{"formula": "antifluorite Li2S", "sg": "Fm-3m", "case": "(110) surface, 4.0 Å film", "xc": "HSE06@PBE", "calculated Eg [eV]": 4.31}
{"formula": "Pt5W (10-10)", "sg": "R32", "case": "8.3 Å film", "xc": "hybrid DFT (HSE06)", "calculated Eg [eV]": 0.00}
{"formula": "Al3RhNb2 (10-10)", "sg": "P6_3/mmc", "case": "4.5 Å film", "xc": "HSE12", "calculated Eg [eV]": 0.00}
{"formula": "Al2GeTe", "sg": "I-42d", "case": "(110) surface, 19.0 Å film", "xc": "PBEsol+D3", "calculated Eg [eV]": 0.53}
{"formula": "Ba2SbSnP (010)", "sg": "P2_1/m", "case": "4.6 Å film", "xc": "HSEsol", "calculated Eg [eV]": 0.82}
{"formula": "W4VSi10", "sg": "Fmmm", "xc": "HISS", "calculated Eg [eV]": 0.00}
{"formula": "WMoZrO8", "sg": "Cm", "xc": "evGW0@r²SCAN", "calculated Eg [eV]": 4.95}
{"formula": "Al2Ga3NP4 (010)", "sg": "Cm", "case": "5.6 Å film", "xc": "HISS", "calculated Eg [eV]": 1.72}
{"formula": "BiSbSi3S9", "sg": "P6_3", "xc": "DSH", "calculated Eg [eV]": 3.25}
{"formula": "Pd4YSb2 (001)", "sg": "P4_2/mnm", "case": "6.5 Å film", "xc": "DFT (r2SCAN)", "calculated Eg [eV]": 0.00}
{"formula": "Zn5Pd6Y", "case": "film with its surfaces parallel to the (010) planes, about 12 Å thick ({110} on the underlying tetragonal axes)", "xc": "hybrid DFT (HSE06)", "calculated Eg [eV]": 0.00}
{"formula": "Ga2Mg5Ca", "sg": "C2/m", "xc": "DFT-PBEsol", "calculated Eg [eV]": 0.00}